compound, symmetry, system, theory, remark, "shortest Zn–N bond length, q = 0 [Å]"
Al7BN8, Cm, "zinc interstitial defect, alloy with an ordered atomic arrangement", r²SCAN, the guest may have taken a host atom's site, 1.94